Computed values

We ran PBE0-D3(BJ)//ωB97X-D3(BJ) on the gas-phase dissociative ionization e⁻ + SiEt2Cl2 → SiEtCl2 + C2H5⁺ + 2 e⁻ (remark: not checked against measurements) and found that its thermodynamic energy threshold E$_{thr}$ at 0 K is 11.80 eV.

We ran ωB97M-V//ωB97X-D3(BJ) on the gas-phase dissociative ionization e⁻ + HfCl(OMe)2 → Hf(OMe)2 + Cl⁺ + 2 e⁻ (remark: not checked against measurements) and found that its thermodynamic energy threshold E$_{thr}$ at 0 K is 18.00 eV.

We ran B2GP-PLYP-D3(BJ)//ωB97X-D3(BJ) on the gas-phase dissociative electron attachment e⁻ + HMe-amd → CH3NHCNCH3 + CH3⁻ (parent molecule: N,N'-dimethylacetamidine) (remark: not checked against measurements) and found that its thermodynamic energy threshold E$_{thr}$ at 0 K is 3.72 eV.

We ran ωB97M-V//ωB97X-D3(BJ) on dissociative ionization of gaseous BHFCl into BFCl + H⁺ + 2 e⁻ by electron impact (remark: not checked against measurements) and found that its thermodynamic energy threshold E$_{thr}$ at 0 K is 18.03 eV.

When the gas-phase DEA reaction GaH$_{2}$(PH$_{3}$) + e⁻ → GaH(PH$_{3}$) + H⁻ is calculated with ωB97M-V//ωB97X-D3(BJ) (remark: not checked against measurements), the thermodynamic energy threshold E$_{thr}$ at 0 K is 1.06 eV.

When the gas-phase ion-pair formation e⁻ + SnH2(OH2) → SnH2⁻ + H2O⁺ + e⁻ is calculated with PBE0-D3(BJ)//ωB97X-D3(BJ) (remark: not checked against measurements), the thermodynamic energy threshold E$_{thr}$ at 0 K is 11.66 eV.

We ran r²SCAN-D4//ωB97X-D3(BJ) on the gas-phase dissociative electron attachment e⁻ + Nb(NEt2)2 → Nb(NEt2) + NEt2⁻ (remark: not checked against measurements) and found that its thermodynamic energy threshold E$_{thr}$ at 0 K is 2.86 eV.

When the gas-phase dissociative ionization e⁻ + CrOF3 → CrF3⁺ + O + 2 e⁻ is calculated with B2GP-PLYP-D3(BJ)//ωB97X-D3(BJ) (remark: not checked against measurements; spin-contaminated), the thermodynamic energy threshold E$_{thr}$ at 0 K is 14.35 eV.

When the gas-phase dissociative electron attachment e⁻ + Zn(acac) → Zn + acac⁻ (acac: acetylacetonato) is calculated with r²SCAN-D4//ωB97X-D3(BJ) (remark: not checked against measurements), the thermodynamic energy threshold E$_{thr}$ at 0 K is -0.84 eV.

We ran ωB97M-V//ωB97X-D3(BJ) on the gas-phase dissociative electron attachment e⁻ + SiH(vinyl) → Si(vinyl) + H⁻ (remark: not checked against measurements) and found that its thermodynamic energy threshold E$_{thr}$ at 0 K is 2.48 eV.

When the F-loss channel forming CF$_{2}$⁻ in DEA to gaseous CF$_{3}$ is calculated with r²SCAN-D4//ωB97X-D3(BJ) (remark: not checked against measurements), the thermodynamic energy threshold E$_{thr}$ at 0 K is 3.54 eV.

When the gas-phase dissociative electron attachment e⁻ + VO(OMe) → V(OMe) + O⁻ is calculated with PBE0-D3(BJ)//ωB97X-D3(BJ) (remark: not checked against measurements), the thermodynamic energy threshold E$_{thr}$ at 0 K is 4.81 eV.

We ran B2GP-PLYP-D3(BJ)//ωB97X-D3(BJ) on the gas-phase electron-impact dissociative ionization e + WBr$_{2}$ → WBr⁺ + Br + 2e (remark: not checked against measurements) and found that its thermodynamic energy threshold E$_{thr}$ at 0 K is 11.72 eV.

When the gas-phase dissociative ionization e⁻ + IrOF4 → IrOF3 + F⁺ + 2 e⁻ is calculated with r²SCAN-D4//ωB97X-D3(BJ) (remark: not checked against measurements), the thermodynamic energy threshold E$_{thr}$ at 0 K is 20.43 eV.

When Fe⁺ production in the gas phase through e⁻ + FeBr → Fe⁺ + Br + 2e⁻ is calculated with CCSD(T)//ωB97X-D3(BJ) (remark: not checked against measurements; includes a large, rough spin-orbit shift; a ground state's spin is unsure), the thermodynamic energy threshold E$_{thr}$ at 0 K is 10.70 eV.

We ran r²SCAN-D4//ωB97X-D3(BJ) on dissociative electron attachment to gas-phase Co(NH$_{2}$) giving Co⁻ + NH$_{2}$ (remark: not checked against measurements) and found that its thermodynamic energy threshold E$_{thr}$ at 0 K is 1.87 eV.

We ran r²SCAN-D4//ωB97X-D3(BJ) on the gas-phase dissociative electron attachment e⁻ + InHMe → InMe⁻ + H (remark: not checked against measurements) and found that its thermodynamic energy threshold E$_{thr}$ at 0 K is 1.21 eV.

We ran PBE0-D3(BJ)//ωB97X-D3(BJ) on the gas-phase dissociative ionization e⁻ + GaMe3(C2H4) → GaMe3⁺ + C2H4 + 2 e⁻ (remark: not checked against measurements) and found that its thermodynamic energy threshold E$_{thr}$ at 0 K is 8.67 eV.

We ran B2GP-PLYP-D3(BJ)//ωB97X-D3(BJ) on the SeCl⁻ + NH$_{2}$ channel of dissociative attachment to SeCl(NH$_{2}$) in the gas phase (remark: not checked against measurements) and found that its thermodynamic energy threshold E$_{thr}$ at 0 K is 0.17 eV.

When the gas-phase dissociative electron attachment e⁻ + Zn(GeH3)Cl → Zn(GeH3)⁻ + Cl is calculated with B2GP-PLYP-D3(BJ)//ωB97X-D3(BJ) (remark: not checked against measurements), the thermodynamic energy threshold E$_{thr}$ at 0 K is 3.06 eV.

We ran ωB97M-V//ωB97X-D3(BJ) on the gas-phase electron-impact dissociative ionization e + Ti(O)H → TiH⁺ + O + 2e (remark: not checked against measurements; unsure, as CCSD(T) disagrees) and found that its thermodynamic energy threshold E$_{thr}$ at 0 K is 13.40 eV.

We ran ωB97M-V//ωB97X-D3(BJ) on the gas-phase dissociative electron attachment e⁻ + MoCl3(OtBu) → MoCl3 + OtBu⁻ (remark: not checked against measurements) and found that its thermodynamic energy threshold E$_{thr}$ at 0 K is 1.64 eV.

When the gas-phase dissociative ionization e⁻ + Ru(NMe2)3 → Ru(NMe2)2⁺ + NMe2 + 2 e⁻ is calculated with B2GP-PLYP-D3(BJ)//ωB97X-D3(BJ) (remark: not checked against measurements; spin-contaminated), the thermodynamic energy threshold E$_{thr}$ at 0 K is 9.42 eV.

When the gas-phase ion-pair formation e⁻ + PH2(SMe) → PH(SMe)⁺ + H⁻ + e⁻ is calculated with B2GP-PLYP-D3(BJ)//ωB97X-D3(BJ) (remark: not checked against measurements), the thermodynamic energy threshold E$_{thr}$ at 0 K is 10.14 eV.